Calculated properties

AlGaMgSSe₂Te in P1, P1-ordered, unlike-pair fraction 50% by B1WC (remark: doubtful: it includes the strain energy of another functional's geometry) => relative energy taking the P1 atomic ordering with 100% unlike-species pairs as zero 8.071 meV/atom
ordered Cd₀.₅Hg₀.₅VO₃ in P1, P1-ordered, unlike-pair fraction 50% by PET-OMat-S (machine-learned potential) => relative energy taking the P1 atomic ordering with 100% unlike-species pairs as zero 0.344 meV/atom